DFT results

Mg4RhIrIn2 in P-6m2, no. 187 / DFT (r2SCAN) / electric field gradient Vzz at Ir: 6.11 ×10²¹ V/m² / electric field gradient asymmetry η at the iridium nucleus: 0.00 / magnitude of e²qQ/h at the Ir site: 121 MHz / maximum iridium nuclear quadrupole resonance (NQR) frequency: 60.3 MHz
Ti3Ni3Pt2 in Pmmm, no. 47 / DFT (r2SCAN) / electric field gradient Vzz at Pt: -7.68 ×10²¹ V/m² / electric field gradient asymmetry η at the platinum nucleus: 0.27